1. an O vacancy holding two H in amorphous In-Ga oxide (In:Ga = 3:1), mean over sites, Fermi level at the conduction band minimum, against ½O2 and ½H2: HSE06 (relaxed in HSE06) (remark: a learned potential made the glass; not checked against measurements) formation energy of the defect in the +2 charge state 2.22 eV, formation energy of the defect in the 0 charge state 4.12 eV
2. Ir(acac)3 adsorbed on Ir(111) precovered with 1.9 acac per nm², 1.61 nm² cell, acac: acetylacetonate: RPBE//rev-vdW-DF2 (remark: the same calculation in rev-vdW-DF2 missed its lab check on clean surfaces; it binds differently on the clean surface) shift in adsorption energy vs. the clean surface (positive if weaker) -0.69 eV
3. a single Cu adatom on one layer of pseudomorphic Ta on W(110): transition-state theory on PBEsol with r²SCAN+rVV10's prefactor (remark: not checked against measurements; the added element's arrangement is assumed) single-path hopping rate in the most favourable direction at 25 °C 8.9e+06 s⁻¹, single-path hopping rate in the most favourable direction at 100 °C 9.4e+07 s⁻¹, single-path hopping rate in the most favourable direction at 250 °C 1.4e+09 s⁻¹, single-path hopping rate in the most favourable direction at 400 °C 6.1e+09 s⁻¹
4. the reaction SiBrCl* → SiCl* + Br* on Si-terminated Mo3Si(110): harmonic transition-state theory on rev-vdW-DF2 (remark: this method missed its lab check on barriers) lg(k_fwd/s⁻¹) at 200 °C 10.1, lg(k_fwd/s⁻¹) at 300 °C 10.6, lg(k_fwd/s⁻¹) at 400 °C 11.0, log10 of the reverse rate constant in s⁻¹ at 300 °C, per site at unit coverages 9.7